DFT results

monoclinic LaAlSeS (space group Pm, #6) | HISS (remark: doubtful: the cell and its end members may not have kept one structure) | energy of mixing from LaAlSe2 and LaAlS2 in the Pmn21 structure: 11.97 meV/atom
monoclinic La2Al2SeS3 (space group Pm, #6) | DFT (PBEsol) (remark: doubtful: the cell and its end members may not have kept one structure) | energy of mixing from LaAlSe2 and LaAlS2 in the Pmn21 structure: 6.451 meV/atom